First-principles data

Ga5AlAs2Sb4 (Cm), neutral Sb vacancy (site 4 of 4), 36-atom cell, from the pure elements
functional: vdW-DF2
remark: doubtful: it includes the strain energy of another functional's geometry
defect formation enthalpy ΔH_f: 0.68 eV

Pt3NiCuAl7 (Amm2), neutral vacancy on the Al sublattice (site 4 of 5), cell size N_atoms = 24
functional: GGA-PBEsol
average DOS within approximately ±0.4 eV of the Fermi level: 0.431 states/eV per atom

Bi3Te4, sheet
functional: MS1
remark: doubtful
average DOS within approximately ±0.4 eV of the Fermi level: 0.411 states/eV per atom

Ca2Ni4AlSi3 (C222), substitutional Pb impurity at the Si site (4-fold site), 1/9 substitution
functional: r2SCAN+SOC
average DOS within approximately ±0.4 eV of the Fermi level: 0.593 states/eV per atom